Computed values

PBEsol run on clean Si(001)-2×1, band of the Si-O stretch of OH bonded to Si (mixed with the motion of the slab's own bonds; bend of OH bonded to Si; the higher in wavenumber of 2 such; one mode per cell) at the reacting site after the step H2O(g) → OH* + H* (at the two atoms of one dimer (bare Si and bare Si)), 2.4 nm² cell (remark: the product may have lower forms) finished: mean length of the stretching bonds = 1.667 Å
PBEsol run on β-phase Si3N4 (10-10) surface with areal densities of 4.5 NH2/nm² and 4.5 NH/nm², band of the N-H stretch of NH bonded to two Si (6 modes per cell), simulation cell of 1.3 nm² finished: mean length of the stretching bonds = 1.027 Å
r2SCAN+rVV10 run on α-cristobalite SiO2(101) with a single-silanol density of 4.9 nm⁻², band of the O-H stretch of weakly hydrogen-bonded OH bonded to Si (the lower in wavenumber of 2 such; one mode per cell) at the reacting site after the step O-H* + MoOCl4 → O-MoOCl3* + HCl, simulation cell of 1.6 nm² (remark: the product may have lower forms) finished: mean length of the stretching bonds = 0.967 Å, Cartesian force constant between the bond's two atoms (along the bond) = 46.2 eV/Å², hydrogen-bond length from H to Cl = 2.28 Å
r2SCAN+rVV10 run on (2×1)-reconstructed Ge(100) surface with each dimer capped by one OH and one H and all OH on the same side of the row, band of the O-H stretch of OH bonded to Ge (the lower in wavenumber of 2 such; one mode per cell) at the reacting site after the step O-H* + HfCl4 → O-HfCl3* + HCl, simulation cell of 1.3 nm² (remark: the product may have lower forms) finished: mean length of the stretching bonds = 0.969 Å, Cartesian force constant between the bond's two atoms (along the bond) = 47.5 eV/Å²